According to DFT (r2SCAN), Ag6Se8SnZr (Amm2) has a mean distance from Zr to its 4 nearest neighbours of 2.549 Å.